Q: What does PBEsol ΔSCF on r²SCAN geometries give for a Ta atom (bonded to 3 O at 1.99 to 2.12 Å and 5 N at 2.19 to 2.52 Å; bonded to the added O; 0.5 Å outside the electrode's outer plane) at interstitial O (2.2 Å into the amorphous HfO2 from the electrode's outer plane) in a stack of a-HfO2 between two TaN(001) contacts (4.8 extra O/nm²) (remark: atoms' shifts narrowly missed their lab check; one small model of the interface; the stack has a lower, rebuilt form)?
A: The difference of the Ta 4f binding energy from that of gaseous TaF5 (the solid's counted from the Fermi level, and the gas's from the vacuum level) is -10.27 eV, the core-level Ta 4f binding-energy shift (relative to the mean line inside the electrode without the defect) is 1.12 eV, the initial-state part of the Ta 4f shift (relative to the mean line inside the electrode without the defect) is 1.05 eV and the final-state (screening) part of the Ta 4f shift (relative to the mean line inside the electrode without the defect) is 0.07 eV.